When Ag2BeSiS4 (I-4) is calculated with DFT-r2SCAN, the calculated density is 4.14 g/cc, the energy relative to competing phases is -3 meV per atom and the cohesive energy of the solid is 3.91 eV/atom. We ran DFT-r2SCAN on SnZr$_8$ (#139) and found that its calculated density is 6.83 g/cc, its energy relative to competing phases is 33 meV per atom, its cohesive energy of the solid is 5.57 eV/atom and its D(E$_F$) is 0.99 per eV per atom.